| compound | space group | case | theory | remark | result |
|---|---|---|---|---|---|
| precursor complex in the gas-phase ligand metathesis of HfH2Cl2 with AlH3 giving HfH3Cl and AlH2Cl | - | in the singlet electronic state | ωB97X-D3(BJ) | - | entropy at 298 K and 1 bar relative to the separated reactants -151.0 J/(mol K); Hf-Al distance (additional bond between the two reactants) 2.64 Å; Hf-Al Mayer bond order (additional bond between the two reactants) 0.55; Hf-H distance (additional bond between the two reactants) 2.13 Å; Hf-H Mayer bond order (additional bond between the two reactants) 0.31; H-Al distance (additional bond between the two reactants) 1.65 Å |
| diamond cubic Si | Fd-3m | Bi on Si's site next to a vacancy of Si, charge 0, spin 1/2, about Cs symmetry, nucleus: Si with 4 Si at 2.36 Å, 3.84 Å from the atom with the most spin, mean of 2 alike | r2SCAN on HSE06 geometries | the ground state is unsure; may be spin-contaminated; the isotropic part lacks core polarization | isotropic ²⁹Si hyperfine coupling a -26.3 MHz; axial ²⁹Si hyperfine coupling b (A∥ = a + 2b) -4.27 MHz |
| GaN (10-10) slab with every top Ga bonded to one NH2 and every top N to one H, after swapping 4.1 NH2/nm² for F | - | 0.99 nm^2 surface supercell | r2SCAN+rVV10 | from a provisional projection | mean F-Ga ICOHP (added F bonded to 1 Ga) -6.81 eV; mean F-Ga bond order ICOBI (added F bonded to 1 Ga) 0.62 |
| Si substituting for Ni at the metastable form of the coincidence interface of NiAl(110) with N-terminated wurtzite AlN(000-1) | - | one solute atom per 0.93 nm², matched at 8:11 surface cells, rotated by 12.4°, AlN strained by 3.7% and -2.7% | r2SCAN | not checked against measurements; an idealized interface, with no sites tried inside the AlN; the clean interface may be only metastable; the conductor would break within itself first; the fracture surfaces are metastable | free-surface segregation energy from a substitutional site in bulk NiAl (negative if bound) (solute on the NiAl fracture surface) -3.39 eV |
| 1L WS2 covered by amorphous HfO2 | - | O atom (bonded to 2 Hf at 1.92 to 1.96 Å with an angle of 137°; 4.7 Å from the defect's centre; 6.6 Å into the amorphous HfO2 from the other interface) at an O vacancy (charge 0; 5.2 Å into the amorphous HfO2 from the interface) in a stack | HSE06 ΔSCF on HSE06+D3(BJ) geometries | atoms' shifts narrowly missed their lab check; one small model of the interface | core-level O 1s binding-energy shift (relative to the same atom without the defect) -0.02 eV |
| a-Si2N2O slab carrying 1.7 NH2, 3.4 OH and 3.4 NH per nm² of surface | - | etch step (*O)2Si(OH)2 + H2O(g) + H2O(g) → (*O)Si(OH)3 + *OH + H2O(g) (H2O breaking the Si-O back bond, with a second H2O as the proton's relay; once the site has reacted with 1 H2O), at the silicon atom originally bound to oxygen at 1.61, 1.62, 1.64 and 1.65 Å, with the 1.65 Å bond being cleaved, 1.18 nm² slab model | RPBE//r2SCAN+rVV10 | not checked against measurements; its edge-sharing tetrahedra may be unusually reactive; one patch of a glass that a learned potential made; one site of one small amorphous model; the reference surface relaxed to a lower form; the surface is metastable, as it has a lower form | reaction energy (from the separated reactants to the separated products) -0.59 eV; reaction energy (from the separated reactants to the adsorbed products, before desorption) -0.67 eV |
| a free-standing (0001) film of 7 cation layers cut from α (corundum, R-3c) Al2O3 | - | indexed on a 4.8 × 4.8 × 13.0 Å cell, 2×2 cell, bare, doped with 2 Ca for Al and 1 O vacancy per 78 Å² cell, dopants in the second cation layer | one-shot HSE06 on r2SCAN+rVV10 orbitals and geometries | the same calculation in r2SCAN+rVV10 missed its lab check; includes a lasting rearrangement of the host with the dopants in the middle | segregation energy from the film's middle (negative if favorable) -0.837 eV per Ca |
| one vanadium atom on an unsupported 1H-MoS2 monolayer with two neighbouring columns of sulfur removed | - | - | r2SCAN+rVV10 | this method missed its lab check; at its deepest site the atom has taken the place of one S, which it pushed off | binding energy (at its deepest site, against the free atom, positive if bound) 4.68 eV; energy relative to bulk V (at its deepest site) 0.24 eV; energy relative to an adatom on the pristine sheet (at its deepest site) -2.24 eV |
| protonolysis reaction SiHCl3(g) + HBr(g) → SiBrCl3(g) + H2(g) | - | - | r2SCAN-D4//ωB97X-D3(BJ) | - | reaction enthalpy at 298 K -72.9 kJ/mol |
| amorphous ternary oxide containing indium and gallium in a mole ratio of 1 to 1 | - | Ga atom (bonded to 4 O; 3.67 Å from the defect) at interstitial H (charge +1; as a hydroxyl; nearest metals Ga at 2.3 Å, Ga at 2.5 Å, In at 2.7 Å, In at 2.8 Å and Ga at 3.3 Å) | LAK on r2SCAN geometries | such values missed their lab check; a learned potential made the glass; includes a lasting rearrangement of the glass | quadrupole coupling C_Q of ⁷¹Ga 20.9 MHz |
| transition state for gas-phase ligand exchange between SiHCl2CH3 and Al(CH3)3 to give SiHCl(CH3)2 and Al(CH3)2Cl | - | singlet reaction channel | ωB97X-D3(BJ) | - | magnitude of the imaginary frequency 168 cm-1; Si-Al distance (additional bond between the two reactants) 2.81 Å; Si-Al Mayer bond order (additional bond between the two reactants) 0.15; total Hirshfeld charge on the first reactant's atoms -0.06 e |
| 4H-carborundum | - | nearest-neighbor Be_Si–Mg_Si pair, 4H polytype, charge 0, spin 1, on the hexagonal site of Si and the hexagonal site of Si, about C1 symmetry, nucleus: C with 4 Si at 1.88 to 1.90 Å, 2.91 Å from the atom with the most spin | HSE06 | may be spin-contaminated | principal ¹³C hyperfine value (smallest in size) 0.34 MHz; principal ¹³C hyperfine value (middle in size) 1.07 MHz; principal ¹³C hyperfine value (largest in size) 15.5 MHz; core-polarization part of the isotropic ¹³C hyperfine coupling -5.45 MHz |
| reaction Zr(MeCp)2* → Zr(MeCp)* + (MeCp)* on Si-terminated ZrSi2(021) (axes c < a < b) | - | - | harmonic transition-state theory on RPBE//rev-vdW-DF2 | DFT didn't follow the whole path | log10 of the forward rate constant in s⁻¹ (200 °C) 1.0; log10 of the forward rate constant in s⁻¹ (300 °C) 3.1; log10 of the forward rate constant in s⁻¹ (400 °C) 4.6; log10 of the backward rate constant in s⁻¹ (300 °C, per site at unit coverages) 0.0 |
| shorted Hf0.5Zr0.5O2-based FeCAP (Pca21 phase, (001) orientation) with CoSi2(001) electrodes terminated by silicon | - | 8 cation planes thick, ordered alloy, fluorite-type CoSi2 strained to fit the film, abrupt single-domain model, polarization counted from cubic fluorite, with 1/2 F added for each outermost cation at its top interface, at the top electrode | LDA on r2SCAN+rVV10 geometries | the same calculation in r2SCAN+rVV10 missed its lab check; the electrode is strained by up to 5.1%; an electrode reconstructed; includes any change in the interface's bonding | change in the electron barrier on polarization switching (pointing away from the electrode minus toward it) -0.03 eV |
| ordered In0.25Al0.75As | P-43m | Y_Al defect, ordered phase of the alloy, optimal growth conditions for incorporation, chemical potentials of -2.86 eV (Y) and -0.47 eV (Al) relative to their elemental references | r2SCAN with HSE06 band edges | not checked against measurements | formation energy with Fermi level at valence band top (charge 0) 1.88 eV; formation energy with Fermi level in mid gap 1.88 eV |
| the reaction Ni(tmeda)Cl2* + B* → Ni(tmeda)Cl* + BCl* on Ni(111) | - | tmeda: tetramethylethylenediamine | optB88-vdW//rev-vdW-DF2 | this method puts whole depositions too far uphill | reaction energy (each species adsorbed separately) -1.58 eV |
| near-interface N_O plus H in an a-Al2O3/a-InGaZn4O7 stack | - | at a depth of 0.3 Å in amorphous Al2O3 from interface 1 | r2SCAN | one site in one model; one charge is only metastable; the same calculation in HSE06 missed its lab check | transition level above valence band of amorphous InGaZn4O7 (0/-1) 4.72 eV; transition level above valence band of amorphous InGaZn4O7 (0/-2) 3.08 eV; transition level above valence band of amorphous InGaZn4O7 (-1/-2) 1.44 eV |
| amorphous SiOCN with 11% H (modelled as Si40O40N18C10H14) | - | reaction Si-N + CH3OH → Si-OCH3 + H-N of one molecule with one Si-N bond, at one 1.72 Å bond picked for a low transition state, with the attacked Si bonded to 1 O and 3 N, and the leaving N to 1 H and 2 Si at angles of 116° and 116° to the bond | r2SCAN+rVV10 | not checked against measurements; the glass is a bond-switching model | energy of the molecule beside the bond before it reacts (relative to the free gas and the empty glass) -0.98 eV |
| ZrB2 | P6/mmm | Nb migration by the vacancy mechanism, on Zr's site, paired with a vacancy of Zr, rich limits set by the pure elements or spontaneous vacancies, ignoring other compounds | PBEsol on r2SCAN geometries | the same calculation in r2SCAN missed its lab check; may not be converged with the cell's size; diffusion in real samples may be far faster | activation energy of diffusion with equilibrium vacancies (Zr-rich) 12.26 eV; activation energy of diffusion with equilibrium vacancies (B-rich) 9.02 eV |
| elemental tantalum | Im-3m | randomly distributed Mo_Ta substitutional defects, 6.0 defects per 100 lattice sites | PBEsol | - | root-mean-square displacement of the atoms from their lattice sites 0.04 Å; largest principal strain against the perfect crystal at equal volume (in any cell, uncertain by up to 2 points) 0.3 % |
| layered hexagonal (held flat) ZnO with Se on 2.08% of the anion sites | - | Zn48O47Se supercell, cell shape and volume relaxed to zero stress | LDA | not checked against measurements | lattice constant a 3.383 Å; lattice constant c 4.469 Å |
| atomic H adsorbed on Al/Sc-terminated Al3Sc(111) precovered with 6.0 I per nm² | - | 1.16 nm² cell | r2SCAN+rVV10//rev-vdW-DF2 | the same calculation in rev-vdW-DF2 missed its lab check on clean surfaces | formation energy (against H2(g)) -0.38 eV; change in adsorption energy from the clean surface (positive if weaker) 0.13 eV |
| amorphous multicomponent oxide with In, Ga and Zn cations in a mole ratio of 1:4:1 | - | Ga atom (bonded to 5 O at 1.85 to 2.15 Å), undefected host, quenched structure no. 5 | r2SCAN | such values missed their lab check; a learned potential made the glass | quadrupole coupling C_Q of ⁷¹Ga 13.2 MHz; field-gradient asymmetry η 0.86 |
| amorphous multicomponent oxide with In, Ga and Zn cations in a mole ratio of 5:1:6 | - | In atom (neighbours O at 2.09, 2.19, 2.26 and 2.30 Å; nearest metal Zn at 2.90 Å; 1.79 Å from the defect) with the most spin in its sphere at an O vacancy with one H 2.4 Å away (charge 0; as H on metal; the missing O was bonded to 2 In and 2 Zn; the metals nearest to the vacant site are In at 1.8 Å, In at 2.0 Å, In at 2.5 Å, Zn at 2.5 Å and Zn at 2.8 Å) | LAK on r2SCAN geometries | not checked against measurements; a learned potential made the glass; it may ionize in a larger cell; the isotropic part lacks core polarization; this form is never the stable one in HSE06 | isotropic ¹¹⁵In hyperfine coupling 2630 MHz; principal ¹¹⁵In hyperfine value (smallest in size) 2557 MHz; principal ¹¹⁵In hyperfine value (middle in size) 2564 MHz; principal ¹¹⁵In hyperfine value (largest in size) 2770 MHz |
| protonolysis reaction In(CH3)Cl2(g) + HCl(g) → InCl3(g) + CH4(g) | - | - | transition-state theory with Eckart tunneling on ωB97M-V//ωB97X-D3(BJ) | this method missed its lab check on rates | log10 of the rate constant in cm³ molecule⁻¹ s⁻¹ (100 °C, high-pressure limit) -21.5; log10 of the rate constant in cm³ molecule⁻¹ s⁻¹ (200 °C, high-pressure limit) -19.9; log10 of the rate constant in cm³ molecule⁻¹ s⁻¹ (300 °C, high-pressure limit) -18.7; log10 of the rate constant in cm³ molecule⁻¹ s⁻¹ (400 °C, high-pressure limit) -17.9 |
| reactant complex of the gas-phase ligand exchange Cu(hfac)(vtms) + BH3 → CuH(vtms) + BH2OC(CF3)(CHC(CF3)(O)) | - | singlet; hfac: hexafluoroacetylacetonate, vtms: vinyltrimethylsilane, SiC5H12 | PW6B95-D3(BJ)//ωB97X-D3(BJ) | not checked against measurements | enthalpy at 298 K relative to the separated reactants -50.6 kJ/mol |
| gas-phase ligand exchange Ni(Me-amd)2 + BH3 → NiH(Me-amd) + BH2N(C(CH3)(NCH3))(CH3) | - | Me-amd: N,N'-dimethylacetamidinate | ωB97M-V//ωB97X-D3(BJ) | not checked against measurements; spin-contaminated | transition-state enthalpy at 298 K (relative to the separated reactants, singlet path, step 2 of 2) -101.1 kJ/mol |
| silicon(IV) oxide | P42/mnm | (001)-oriented surface, rutile-type structure, 16.0 Å slab, relaxed in the 1×1 cell, cut between atomic planes 1.33 Å apart, with Si and O outermost on both sides, for the O atom 1.49 Å below the outermost atom | r2SCAN | may depend on the slab's thickness | outward displacement from the bulk site -0.03 Å; lateral displacement from the bulk site 0.06 Å; Bader charge -1.66 e; shortest O-Si distance 1.66 Å |
| Ge on Ta's site in amorphous Ir45Ta55 | - | mean over sites | r2SCAN | not checked against measurements; a learned potential made the glass; only 2 sites gave a value; sites were chosen for an easy hop of the host's atom | binding energy to a neighbouring Ta vacancy (positive if they attract) -0.38 eV |
| bare Co(0001) | - | Cl atom (in Cl3OW; bonded to W, and to Co of the surface) of reacted WOCl4 (split into Cl3OW (on Co) and Cl (on Co)), coverage 1.19 per nm² | PBEsol ΔSCF on r2SCAN+rVV10 geometries | not checked against measurements; other products may be lower | core-level Cl 2p3/2 binding-energy shift (relative to Cl bonded to W in gaseous WOCl4, after adding the adsorbate-free surface's work function) -2.01 eV |
| gas-phase Ir(hfac)(CO) + H2O oxidative addition yielding IrH(hfac)(OH)(CO) | - | hfac: hexafluoroacetylacetonate | transition-state theory with Eckart tunneling on ωB97M-V//ωB97X-D3(BJ) | this method missed its lab check on rates; overstated, as the saddle lies below the reactants; may be far slower at low pressure | log10 of the rate constant in cm³ molecule⁻¹ s⁻¹ (100 °C, high-pressure limit) -9.3; log10 of the rate constant in cm³ molecule⁻¹ s⁻¹ (200 °C, high-pressure limit) -9.4; log10 of the rate constant in cm³ molecule⁻¹ s⁻¹ (300 °C, high-pressure limit) -9.9; log10 of the rate constant in cm³ molecule⁻¹ s⁻¹ (400 °C, high-pressure limit) -10.3 |
| ordered Ga0.75Al0.25P | P-43m | Rh_Ga defect, ordered alloy, elemental reference states for all atomic chemical potentials | rev-vdW-DF2 with HSE06 band edges | a lower state may be missing; not checked against measurements | formation energy with Fermi level in mid gap 1.72 eV; most stable charge with Fermi level in mid gap 0.00 e |